Computed values

* Ru1 Sc1 Ti1 in No. 189: r2SCAN meta-GGA (remark: doubtful) resistivity from phonons at 300 K (in the basal plane) 279.1 μΩ cm, resistivity from phonons at 300 K (along c) 210.6 μΩ cm, electron-phonon coupling constant λ 1.277, electrons' mean free path at 300 K 0.745 nm